formula  symmetry  system  functional  remark  conduction band minimum below the vacuum level [eV]  measured
(112̄0) trigonal ZnBi₂O₆ surface  P3̄1m, trigonal  10.9-Å-thick slab  DFT (LDA)  -  7.44  -
orthorhombic InCrS₃  Cmc2₁, orthorhombic  two-dimensional structure, 2-layer  r2SCAN+rVV10  -  5.05  -
(010) monoclinic Mg₅CdS₆ surface  C2/m, monoclinic  5.5-Å-thick slab  r2SCAN+rVV10+SOC  -  3.78  -
triclinic MoNCl₃  P1̄, triclinic  two-dimensional structure, layer count 1  vdW-DF2  -  6.20  -
NiSe2  P-3m1  sheet, 1 layer  optB86b-vdW  -  5.03  -
(010) monoclinic Ga₂Ti₂O₇ surface  P2₁/c, monoclinic  9.8-Å-thick slab  hybrid DFT (HSE06)  -  3.96  -
(111) cubic Mg₂Ge surface  -  3.7-Å-thick slab  DFT (r2SCAN)  -  2.54  -
(100) monoclinic BaPdO₃ surface  C2/m, monoclinic  19.5-Å-thick slab  hybrid DFT (HSE06)  -  1.71  -
(001) monoclinic VNbO₄ surface  P2/c, monoclinic  5.0-Å-thick slab  hybrid DFT (HSE06)  -  3.94  -
CaBi2F8  -  (100) film, about 8 Å thick (on the ordered crystal's own axes), with H for the outermost F  DFT (LDA)  -  3.03  -
(112̄0) rhombohedral KOsF₆ surface  R3̄, rhombohedral  3.8-Å-thick slab  DFT-PBEsol  -  5.51  -
ScTlGeCl₆  -  (112̄0)-cut slab, thickness: approx. 10 Å, indexing: ordered cell  DFT-PBEsol  -  3.65  -
InGaPSb  Cm  (010) surface, 8.5 Å film  MS-B86bl  -  3.72  -
(100) orthorhombic GeO₂ surface  Pnma, orthorhombic  7.2-Å-thick slab  DFT-PBEsol  -  4.45  -
(100) monoclinic CsAg₃Se₂ surface  C2/m, monoclinic  22.8-Å-thick slab  r2SCAN+rVV10  -  3.62  -
K2PdS2  Immm  (100) surface, 7.2 Å film  optB88-vdW  -  2.64  -
RhSbS₃  -  two-dimensional structure  DFT-PBEsol  -  4.76  -
triclinic SbBO₃  P1̄, triclinic  two-dimensional structure, 4-layer  HSE06+D3(BJ)  -  2.28  -
(100) orthorhombic SrZnOTe surface  Cmc2₁, orthorhombic  8.5-Å-thick slab  r2SCAN+rVV10  -  2.48  -
Ga4AlAs5  Cm  (010) surface, 8.1 Å film  DFT (LDA)  -  4.12  -
(100) monoclinic YAgS₂ surface  C2, monoclinic  13.3-Å-thick slab  HISS  -  4.02  -
(112̄0) hexagonal LiBeAs surface  P6₃mc, hexagonal  9.6-Å-thick slab  HISS  -  2.99  -
(010) orthorhombic TiTe surface  Pnma, orthorhombic  11.0-Å-thick slab  HISS+SOC  doubtful  3.99  -
Ba₂CdB₂O₆  -  (100)-cut slab, ~8 Å thick, outermost Ba replaced by Ca  HSE12s  -  2.26  -
Al3AsSb2  P63mc  (10-10) surface, 7.3 Å film  hybrid DFT (HSE06)  -  3.76  -
monoclinic ordered Sn₀.₅Ge₀.₅Se  P2₁/c, monoclinic  two-dimensional structure, 2-layer  HISS  -  3.35  -
(100) tetragonal ordered NaBr₀.₂I₀.₈ surface  I4/mmm, tetragonal  9.0-Å-thick slab  DFT (r2SCAN)  -  1.97  -
(112̄0) rhombohedral BaTiF₆ surface  R3̄m, rhombohedral  14.8-Å-thick slab  vdW-DF-cx  -  4.26  -
rhombohedral ZnTe  R3̄m, rhombohedral  two-dimensional structure, 3-layer  HISS  -  3.70  ZnTe (cubic, F-43m): electron affinity 3.5 eV
monoclinic NbOBr₂  C2, monoclinic  two-dimensional structure, 2-layer  HISS  -  4.40  -
(112̄0) trigonal ordered In₀.₂₅Al₀.₇₅P₀.₅Sb₀.₅ surface  P3m1, trigonal  8.3-Å-thick slab  SCAN+rVV10  -  3.85  -
(010) monoclinic In₃Al₂NP₄ surface  Cm, monoclinic  3.9-Å-thick slab  r2SCAN+rVV10  -  3.53  -